{"formula": "amorphous HfO2 with 6.7 OH per nm²", "case": "reaction O-H* + Hf(MeCp)2Me(OMe) → O-Hf(MeCp)2Me* + MeOH (Hf(MeCp)2Me(OMe) = methoxo(methyl)bis(methylcyclopentadienyl)hafnium) at a full inhibitor layer of aniline (bound by aniline + OH* → C6H6N* + H2O; 4.2 per nm²), 1.19 nm² cell, gas at 10 Pa", "xc": "transition-state theory on optB88-vdW//r²SCAN+rVV10", "remark": "not checked against measurements; a surface atom is drawn up, over an unknown barrier; from a constrained structure, not a true saddle; one patch of a glass that a learned potential made; with estimated vibrations", "log10(k/s⁻¹) from the adsorbed state at 250 °C": -22.5}
{"formula": "amorphous Al2O3 with 7.2 OH/nm²", "case": "reaction O-H* + Ru(tmm)(CO)3 → O-Ru(CO)3(tmm·H)* (Ru(tmm)(CO)3 = tricarbonyl(trimethylenemethane)ruthenium) at a full inhibitor layer of aniline (bound by aniline + OH* → C6H6N* + H2O; 4.5 per nm²), less one molecule per cell,, supercell area 1.11 nm², p_gas = 10 Pa", "xc": "transition-state theory on rev-vdW-DF2//r²SCAN+rVV10", "remark": "not checked against measurements; a surface atom is drawn up, over an unknown barrier; from a constrained structure, not a true saddle; one patch of a glass that a learned potential made; the slab has a lower form; with estimated vibrations", "log10(k/s⁻¹) from the adsorbed state at 250 °C": -22.6}
{"formula": "clean (110) surface of tungsten", "case": "reaction [S]* + HfCl4 → Cl* + [S]HfCl3* at a full inhibitor layer of butanethiol (bound by BuSH → C4H9* + S* + ½ H2; 2.7 per nm²), supercell area 1.48 nm², p_gas = 10 Pa", "xc": "transition-state theory on rev-vdW-DF2//r²SCAN+rVV10", "remark": "not checked against measurements; an unconfirmed saddle; the top may be a constrained point on the way into the layer; with estimated vibrations", "log10(k/s⁻¹) from the adsorbed state at 250 °C": 8.2}
{"formula": "methylated amorphous SiO2 with 2.8 Si-CH3/nm² and 1.4 OH/nm² (model of SiOCH)", "case": "reaction [C2H3O2]* + Ru(C6H6)(chd) → [C2H3O2]Ru(C6H6)* + chd (Ru(C6H6)(chd) = (benzene)(1,3-cyclohexadiene)ruthenium) at a full inhibitor layer of acetic acid (bound by AcOH + OH* → C2H3O2* + H2O; 0.7 per nm²), supercell area 1.45 nm², p_gas = 10 Pa", "xc": "transition-state theory on rev-vdW-DF2//r²SCAN+rVV10", "remark": "not checked against measurements; from a constrained structure, not a true saddle; one patch of a glass that a learned potential made; the products lie above the transition state; the slab may have a lower form; with estimated vibrations", "log10(k/s⁻¹) from the adsorbed state at 250 °C": -17.8}
{"formula": "amorphous Si3N4 with 4.3 NH2 and 4.3 NH per nm²", "case": "reaction N-H* + MoO2Cl2 → N-MoO2Cl* + HCl at a full inhibitor layer of HCOOH (bound by HCOOH + NH2* → CHO2* + NH3; 4.3 per nm²), 1.16 nm² cell, gas at 10 Pa", "xc": "transition-state theory on rev-vdW-DF2//r²SCAN+rVV10", "remark": "not checked against measurements; an unconfirmed saddle; its edge-sharing tetrahedra may be unusually reactive; one patch of a glass that a learned potential made; the slab has a lower form; with estimated vibrations", "log10(k/s⁻¹) from the adsorbed state at 400 °C": 5.0}
{"formula": "bare Ru(0001)", "case": "reaction [C4H7O]* + Hf(NMe2)4 → NMe2* + [C4H7O]Hf(NMe2)3* (Hf(NMe2)4 = tetrakis(dimethylamido)hafnium) at a full inhibitor layer of butanal (bound by butanal → C4H7O* + ½ H2; 3.8 per nm²), 1.57 nm² cell, gas at 10 Pa", "xc": "transition-state theory on rev-vdW-DF2//r²SCAN+rVV10", "remark": "not checked against measurements; from a constrained structure, not a true saddle; with estimated vibrations", "log10(k/s⁻¹) from the adsorbed state at 250 °C": -5.0}